Simulation summary

1. AlH3I adsorbate on the Al/Sc-terminated Al3Sc(111) facet: RPBE//rev-vdW-DF2 (remark: the same calculation in rev-vdW-DF2 missed its lab check; a pose with a barely broken bond is lower; some starts fell apart, so it may be short-lived) formation energy (reference species: Al(s), HI(g), H2(g)) -1.00 eV
2. CH3CCHC(CH2)O adsorbed on the Si-terminated NiSi2(111) surface: RPBE//rev-vdW-DF2 (remark: the same calculation in rev-vdW-DF2 missed its lab check) formation energy (gas-phase references: CH4, H2O, H2) 6.21 eV
3. Cl interstitial in amorphous In-Ga-O (In:Ga = 2:1), where the charge -1 state is a chloride ion with Cl bound to one In at 2.44 Å and another at 2.74 Å, Fermi energy at the conduction band edge, relative to half a Cl2 molecule: HISS (remark: a learned potential made the glass; not checked against measurements; one site in one model; includes a lasting rearrangement of the glass) E_form, charge state -1 -1.74 eV
4. Ir(111) with adsorbed SiHCl2: r2SCAN+rVV10//rev-vdW-DF2 (remark: the same calculation in rev-vdW-DF2 missed its lab check) formation energy (gas-phase references: HCl, SiH4, H2) -3.68 eV
5. COOH on CH2CHCH2/Rh(111) at a precoverage of 3.0 CH2CHCH2/nm², cell cross-section 1.01 nm^2: rev-vdW-DF2 (remark: this method missed its lab check on clean surfaces) formation energy (gas-phase references: H2O, CH4, H2) 1.14 eV, change in adsorption energy relative to the clean surface (positive = weaker binding) -0.02 eV
6. near-interfacial O_i defect in an a-HfO2/a-SiO2 stack, 2.2 Å into the amorphous SiO2 from interface 2, bonded to 1 O + 1 Si at charge 0, bonded to 1 Hf + 1 Si at charge -2, Fermi level at the VBM of amorphous HfO2, against O2 molecules: HISS (remark: one site in one model; not checked against measurements) E_form(q = 0) 1.03 eV
7. N-for-O substitution in amorphous In-Ga oxide with 3 In to every 1 Ga, mean over sites, EF = E_CBM, vs. ½N2 and ½O2: DD-PBE0 (remark: a learned potential made the glass; not checked against measurements, and a related check on crystals missed; a single hole may be bound too weakly) E_form, charge state 0 4.77 eV
8. adsorbed Ru(CH3C(CH2)C(CH2)CH2) fragment on the Al-terminated (100) facet of RuAl: rev-vdW-DF2 (remark: this method missed its lab check) formation energy (reference species: Ru(s), CH4(g), H2(g)) 5.26 eV